InGa3NAs3 (space group Pm), +3% (010) biaxial strain, out-of-plane dimension fixed | r2SCAN | frequency of the lowest Γ-point optical mode (negative values denote imaginary frequencies): 39.48 1/cm
Sn2GeSSe5 (space group P3m1) | r2SCAN+D3(BJ) | calculated band gap: 0.27 eV
D022 titanium trialuminide | MACE-MPA-0 (machine-learned potential) | mean atomic volume: 15.6 Å3/atom
La2GaSi3 (lanthanum gallium silicide) (space group C2) | HSE06 | calculated band gap: 0.00 eV